Calculated properties

Formula, Space group, Method, Remark, Result
Mo2AlGe3, C2, DFT-r2SCAN, -, largest atomic moment 0.33 μB; magnetisation 0.09 T; size of the spin polarisation at Fermi level 11 %; lead of parallel spins over the best other order 5 meV per magnetic atom
AgCa2O3, C2/c, DFT-r2SCAN, -, largest atomic moment 0.36 μB; magnetisation 0.00 T; lead of parallel spins over the best other order -2 meV per magnetic atom
Pb3MnTe4, Pm-3m, r²SCAN+rVV10, -, largest atomic moment 4.66 μB; magnetisation 0.00 T; lead of parallel spins over the best other order -16 meV per magnetic atom
ZrSc2NaO2N2, P63/mmc, r²SCAN+rVV10, -, largest atomic moment 0.26 μB; magnetisation 0.00 T; lead of parallel spins over the best other order -44 meV per magnetic atom
NbInI3, P-1, r²SCAN+rVV10, -, largest atomic moment 1.14 μB; magnetisation 0.00 T; lead of parallel spins over the best other order -57 meV per magnetic atom
Fe4BiLa3O12, R3, r²SCAN+U, -, largest atomic moment 3.93 μB; magnetisation 0.00 T; lead of parallel spins over the best other order -241.4 meV per magnetic atom
orthorhombic CuGeO3, Pmma, r²SCAN+U, -, largest atomic moment 0.73 μB; magnetisation 0.00 T; lead of parallel spins over the best other order -15 meV per magnetic atom
Y2CS, C2/m, DFT-HSE06, the magnetic order is undecided, largest atomic moment 0.24 μB; magnetisation 0.00 T; lead of parallel spins over the best other order -6 meV per magnetic atom
RhAc4H12, Im-3m, DFT-r2SCAN, -, largest atomic moment 0.52 μB; magnetisation 0.00 T; size of the spin polarisation at Fermi level 0.00 %; lead of parallel spins over the best other order -27 meV per magnetic atom
Ni2TiO4 (nickel orthotitanate), Fd-3m, r²SCAN+U+rVV10, -, largest atomic moment 1.69 μB; magnetisation 0.65 T; lead of parallel spins over the best other order 1 meV per magnetic atom
Mn2NiHgO6, R3, r²SCAN+U, -, largest atomic moment 2.68 μB; magnetisation 0.00 T; lead of parallel spins over the best other order -28 meV per magnetic atom
VAlAs2O6, R3, r²SCAN+rVV10, the magnetic order is undecided, largest atomic moment 1.49 μB; magnetisation 0.18 T; lead of parallel spins over the best other order -5 meV per magnetic atom
CoYC, P42/mmc, DFT-r2SCAN, -, largest atomic moment 1.36 μB; magnetisation 0.00 T; size of the spin polarisation at Fermi level 0.00 %; lead of parallel spins over the best other order -71 meV per magnetic atom
MoWO4, I41md, r²SCAN+U, -, largest atomic moment 1.65 μB; magnetisation 0.66 T; lead of parallel spins over the best other order 12 meV per magnetic atom
NbCo2La3O9, P21/c, r²SCAN+U, -, largest atomic moment 2.57 μB; magnetisation 0.00 T; lead of parallel spins over the best other order -38 meV per magnetic atom
Mn2GeO6, P42/mnm, DFT-HSE06, -, largest atomic moment 2.55 μB; magnetisation 0.00 T; lead of parallel spins over the best other order -18 meV per magnetic atom